Simulation summary

When RuGe (Pm-3m) (-2.4% uniaxial strain along [001]) is calculated with GGA-PBEsol, the ρ is 10.83 g cm⁻³, the mean nearest-neighbor separation is 2.587 Å, the shortest bond length from Ge to its first coordination sphere is 2.587 Å, the longest Ge bond length in the first coordination shell is 2.587 Å and the mean transverse strain ε_trans is 0.586 %.

We ran MACE-MPA-0 (machine-learned potential) on TaPb2ScO6 (Pmm2) and found that its average volume per atom is 14.2 Å3/atom.

We ran RPBE on Co6Nb7 (R-3m) and found that its DOS near E_F (about ±0.4 eV) is 1.161 states/eV per atom.

When B2 RhMn is calculated with GGA-PBE, the net spin moment is 2.04 Bohr magnetons per atom.

We ran r2SCAN+rVV10 on HgSiN2 (I-42d) (under an applied pressure of 2.5 GPa) and found that its calculated smallest valence-to-conduction band gap at the same k-point is 1.546 eV.

When MnInO2 (Pna2_1) is calculated with PBE+U, the a is 6.100 Å, the cell length b is 7.170 Å and the c lattice constant is 5.824 Å.

We ran GGA-PBE on WMoO5 (I4mm) (under an applied pressure of 15 GPa) and found that its average volume per atom is 15.7 Å3/atom.

We ran DFT-LDA on Bi-II and found that its DOS near E_F (about ±0.4 eV) is 0.576 states/eV per atom.

When CuAu-type GaInP2 is calculated with PBE+D3 (remark: doubtful: it includes the strain energy of another functional's geometry), the E_f is -0.33 eV/atom.

We ran GGA-PBEsol on MnS (Cmc2_1) and found that its longest Mn bond length in the first coordination shell is 2.331 Å.

We ran WC on Zn3V (Pm-3m) (-4.5% biaxial strain parallel to (001), zero out-of-plane strain) (remark: without LO-TO splitting) and found that its highest Γ-point phonon frequency is 331 cm^-1.

When CuInO (Cmme) (under an applied pressure of 5 GPa) is calculated with GGA-PBEsol, the average volume per atom is 14.7 Å3/atom.

When Mg3ZnO4 (Cmmm) is calculated with GGA-PBEsol, the average volume per atom is 9.4 Å3/atom.

When BiCuSeCl2 (Cmcm) (+0.8% isotropic strain within the (001) plane) is calculated with r2SCAN+D3(BJ), the strain energy E_s is 0.340 meV/atom and the mean in-plane normal stress in the tension-positive convention is 0.447 GPa.

We ran GGA-PBE on InAl3N4 (P3m1) (at 8 GPa) and found that its orientationally averaged effective hole mass (harmonic average) is 0.754 mₑ.

When La2ScAlO6 (P4/mmm) is calculated with r²SCAN, the calculated smallest valence-to-conduction band gap at the same k-point is 3.409 eV.